According to rev-vdW-DF2, atomic O adsorbed on Si-terminated tetragonal WSi2(112) precovered with 12.9 O per nm² (periodic surface cell of 1.24 square nanometres) (remark: the surface itself rearranges; the layer rearranges into a higher form than its reference, and a lower one may exist; may include a further rebuilding of the surface) has a smallest bond length between O of the adsorbate and Si of the surface of 1.65 angstrom.